Simulation summary

solid Ga(C6H14NS)2Cl (C6H14NS has SMILES CN(C)CC(C)(C)[S-]), molecular crystal, space group P212121, 4 formula units per primitive cell, hypothetical packing copied from the In analogue
functional: rev-vdW-DF2
closest intermolecular Ga···C contact: 4.26 Å

solid Ga2(C6H12NO)2(Me)4 (C6H12NO has SMILES CC([O-])=NC(C)(C)C), molecular crystal, space group P-1, hypothetical packing copied from the Al analogue
functional: rev-vdW-DF2
closest intermolecular Ga···C contact: 4.03 Å